Relaxed structures from a DFT study of the aqueous cleavage of the Ge-H bond of GeH(SiH3)2-H (a cluster model of SiGe) by F⁻; 3 further explicit waters

They can include metastable forms and fragments. Learned potentials proposed many of the starting structures.

The reactants' complex (1 F, 1 Ge, 14 H, 3 O and 2 Si atoms, charge -1, singlet), relaxed in B3LYP-D4 in a continuum of water:
21
pbc="F F F"
Si 1.102 -1.735 -1.465
Ge 1.801 0.054 -0.042
Si 1.12 -0.307 2.221
H 3.345 0.139 -0.081
F -2.159 0.877 -0.431
O -2.779 -1.41 0.597
O -1.009 2.589 1.138
O -0.941 1.143 -2.701
H 1.469 -1.469 -2.88
H -0.365 -1.942 -1.379
H 1.777 -2.989 -1.036
H 1.264 1.405 -0.562
H 1.844 -1.486 2.766
H 1.434 0.87 3.073
H -0.337 -0.578 2.302
H -2.063 -1.626 1.211
H -2.519 -0.527 0.207
H -1.445 1.923 0.534
H -0.098 2.644 0.816
H -0.037 1.396 -2.463
H -1.404 1.03 -1.824

The products' complex (1 F, 1 Ge, 14 H, 3 O and 2 Si atoms, charge -1, singlet), relaxed in B3LYP-D4 in a continuum of water:
21
pbc="F F F"
Si 1.239 -2.061 -0.401
Ge -0.222 -0.59 0.774
Si -0.261 1.711 0.154
H -0.955 -0.357 -2.648
F 1.846 0.115 1.532
O 3.717 1.21 0.16
O -3.859 0.362 1.368
O -1.973 -1.202 0.239
H 2.068 -2.853 0.546
H 0.488 -3.022 -1.257
H 2.146 -1.286 -1.286
H -0.458 -0.897 2.263
H 0.844 2.009 -0.795
H -0.1 2.586 1.346
H -1.541 2.086 -0.511
H 2.973 0.783 0.68
H 3.277 1.624 -0.596
H -3.731 1.24 0.981
H -3.171 -0.208 0.928
H -0.252 -0.086 -2.755
H -2.075 -1.161 -0.724

An intermediate (1 F, 1 Ge, 14 H, 3 O and 2 Si atoms, charge -1, singlet), relaxed in B3LYP-D4 in a continuum of water:
21
pbc="F F F"
Si 1.478 0.134 2.428
Ge 1.538 -0.408 0.099
Si 1.976 1.34 -1.476
H -3.242 -1.479 -0.967
F 3.165 -1.339 0.023
O -0.689 0.817 0.21
O -2.006 0.291 -2.137
O -2.428 -1.002 1.302
H 0.241 -0.394 3.058
H 2.658 -0.449 3.118
H 1.508 1.61 2.592
H 0.627 -1.553 -0.374
H 0.977 1.317 -2.575
H 3.334 1.175 -2.056
H 1.904 2.654 -0.789
H -1.268 0.207 0.733
H -1.086 0.739 -0.693
H -2.525 -0.467 -1.687
H -1.426 -0.156 -2.774
H -1.957 -1.797 1.595
H -2.778 -1.24 0.37
